First-principles data

| compound | symmetry | method | result |
|---|---|---|---|
| AgAu(CN)4 | #13 | r2SCAN shifted to the HSE06 gap | refractive index for 589 nm light polarised at an angle of 49° to the a-axis 1.68; index of refraction for b-polarized light (589 nm) 1.77; n (λ = 589 nm, E at 29° to c) 1.89 |
| Rb2Tl2PbBr6 | #12 | r2SCAN+rVV10 shifted to the HSE06 gap | n (λ = 589 nm, E at 32° to c) 1.99; refractive index for 589 nm light polarised at an angle of 52° to the a-axis 2.05; index of refraction for b-polarized light (589 nm) 2.06 |
| La2TaO4Cl3 | Pmmn | r2SCAN shifted to the HSE06 gap | index of refraction along a at a wavelength of 589 nm 2.04; index of refraction for b-polarized light (589 nm) 1.98; n (E ∥ c, λ = 589 nm) 1.99 |
| YbPdF6 | R-3 | r2SCAN shifted to the HSE06 gap | ordinary refractive index at 589 nm 1.95; n (E ∥ c, λ = 589 nm) 2.05 |
| K3TlBr6 | P21/c | r2SCAN+rVV10 shifted to the HSE06 gap | index of refraction for b-polarized light (589 nm) 1.92; RI at 589 nm (almost normal to the bc plane) 1.92; n (λ = 589 nm, E at 7° to c) 1.94 |
| BaCaSe2 | #166 | r2SCAN+rVV10 shifted to the HSE06 gap | ordinary refractive index at 589 nm 2.35; n (E ∥ c, λ = 589 nm) 2.37 |
| Tl2YGaBr6 | #146 | r2SCAN+rVV10 shifted to the HSE06 gap | ordinary refractive index at 589 nm 2.17; n (E ∥ c, λ = 589 nm) 2.09 |
| Ra3PbSe4 | #65 | r2SCAN shifted to the HSE06 gap with spin–orbit coupling | index of refraction along a at a wavelength of 589 nm 2.78; index of refraction for b-polarized light (589 nm) 2.79; n (E ∥ c, λ = 589 nm) 2.90 |
| Cs2Ti(IO3)6 | #148 | r2SCAN shifted to the HSE06 gap | ordinary refractive index at 589 nm 2.03; n (E ∥ c, λ = 589 nm) 2.09 |
| TlAgCu2F8 | #97 | r2SCAN shifted to the HSE06 gap | ordinary refractive index at 589 nm 1.86; n (E ∥ c, λ = 589 nm) 1.89 |
| Li2Ti2Pt2GaAl | P-4m2 | r2SCAN shifted to the HSE06 gap | ordinary refractive index at 589 nm 6.41; n (E ∥ c, λ = 589 nm) 6.45 |
| Ce2Br5Cl | #6 | r2SCAN+U shifted to the HSE06 gap | n (λ = 589 nm, E at 26° to c) 1.90; refractive index for 589 nm light polarised at an angle of 55° to the a-axis 1.92; index of refraction for b-polarized light (589 nm) 1.96 |
| C13H11ClN2OPt | P-1 | r2SCAN+rVV10 shifted to the HSE06 gap | refractive index for 589 nm light polarised at an angle of 22° to the a-axis 1.65; n (λ = 589 nm, E at 22° to c) 2.32; n (λ = 589 nm, E at 31° to b) 3.55 |
| InGa7O12 | #2 | r2SCAN shifted to the HSE06 gap | n (λ = 589 nm, E at 37° to b) 1.89; refractive index for 589 nm light polarised at an angle of 33° to the a-axis 1.90; n (λ = 589 nm, E at 43° to c) 1.92 |
| C12H12N2OS | #4 | r2SCAN+rVV10 shifted to the HSE06 gap | index of refraction for b-polarized light (589 nm) 1.79; refractive index for 589 nm light polarised at an angle of 24° to the a-axis 1.83; n (λ = 589 nm, E at 11° to c) 1.99 |
| InTiNbO6 | #163 | r2SCAN shifted to the HSE06 gap | ordinary refractive index at 589 nm 2.36; n (E ∥ c, λ = 589 nm) 2.18 |